Calculated properties

r2SCAN meta-GGA predicts that Ru incorporated on the Si sublattice (Ru_Si) in orthorhombic silicon(IV) sulfide (1/16 substitution) (remark: doubtful: it includes the strain energy of another functional's geometry) has a ΔE_sub of 2.86 eV. PET-OMAD-S (machine-learned potential) predicts that In substituting for Si (11-fold site) in Ni2Si [P-62m] (1 in 9) has a ΔE_sub of 2.21 eV. DFT (PBEsol) predicts that vanadium incorporated on the Sc sublattice (3-fold site) in hexagonal Sc₄InN₃ [P6₃/mmc] (1/24 substitution) (remark: doubtful) has a ΔE_sub of 1.51 eV. MACE-MPA-0 (machine-learned potential) gives Ag incorporated on the Cd sublattice (Ag_Cd) (site 3 of 4) in trigonal Cd₄Zn₄Se₇Te [P3m1] (1/12 substitution) a ΔE_sub of 0.67 eV. r2SCAN meta-GGA predicts that W substituting for Ta in TaMo3 [P4/nmm] (1 in 8) has a ΔE_sub of 0.56 eV. PET-MAD-S 1.6+D3(BJ) (machine-learned potential) gives Ga substituting for Sn in MgAg2SnTe4 [I-4] (1 in 5) a ΔE_sub of -0.41 eV. r²SCAN+SOC gives Ca incorporated on the Sc sublattice (Ca_Sc) (site 1 of 2) in tetragonal Sc₂GaAl₃N₆ [P4mm] (1/8 substitution) a ΔE_sub of 4.48 eV. DFT-LDA gives Br incorporated on the Te sublattice (Br_Te) (site 1 of 2) in orthorhombic Pb₅SSe₂Te₂ [Fmm2] (1/6 substitution) (remark: doubtful) a ΔE_sub of -0.71 eV.